DFT results

tetragonal CrPd14V (space group P4/mmm), Va_Pd^{0} center (site 2 of 5), 32-atom supercell, elemental reference states by hybrid DFT (HSE06) (remark: doubtful: it includes the strain energy of another functional's geometry) => formation energy 0.90 eV
Ba8Rh3Ag (space group R-3m), neutral Ba vacancy (next to 3 Rh), 24-atom cell, from the pure elements by BEEF-vdW (remark: doubtful: it includes the strain energy of another functional's geometry) => formation energy 2.62 eV
monoclinic Hg2SeTe5Zn4 (space group Cm), Te_Hg^{0} center (next to 2 Se and 2 Te), 36-atom supercell, elemental reference states by hybrid DFT (HSE06) (remark: doubtful: it includes the strain energy of another functional's geometry) => formation energy 1.99 eV
Cd3Hg3SeTe5 (space group P1), neutral Hg vacancy (next to 4 Te), 24-atom cell, from the pure elements by SCAN+rVV10 (remark: doubtful: it includes the strain energy of another functional's geometry) => formation energy 1.80 eV
CaPtPdGa2 (space group I-4m2), neutral Ca vacancy, 25-atom cell, from the pure elements by SCAN+rVV10 => formation energy 3.40 eV
monoclinic GeSi3W2 (space group P21/m), v_Si^{0} center (site 1 of 3), 24-atom supercell, elemental reference states by r2SCAN+SOC (remark: doubtful: it includes the strain energy of another functional's geometry) => formation energy 2.23 eV
trigonal Ta2N (tantalum heminitride) (space group P-31m), H_i^{0} center, 27-atom cell, N-rich growth conditions by LAK (remark: doubtful: it includes the strain energy of another functional's geometry) => formation energy 0.47 eV
monoclinic Mo8Si6TaV (space group C2), neutral vanadium-on-Si antisite defect (next to 8 Mo and 2 Si), 32-atom supercell, elemental reference states by DFT-PBEsol => formation energy 1.83 eV
hexagonal As3Sc5 (space group P63/mcm), As_i^{0} center, 32-atom cell, As-rich growth conditions by hybrid DFT (HSE06) (remark: doubtful: it includes the strain energy of another functional's geometry) => formation energy -1.51 eV
tetragonal FePt2V (space group P4/mmm), neutral vanadium-on-Fe antisite defect, 32-atom supercell, elemental reference states by SOGGA (remark: doubtful: it includes the strain energy of another functional's geometry) => formation energy -0.36 eV
rhombohedral Ag2Al2Cu3 (space group R3m), C_i^{0} center, 28-atom supercell, elemental reference states by MACE-MPA-0 (machine-learned potential) => formation energy 1.83 eV
WMoIrAg (space group Pmm2), neutral Ag vacancy (next to 4 Ag, 2 Mo and 6 W), 32-atom cell, from the pure elements by DFT-PBEsol => formation energy 1.77 eV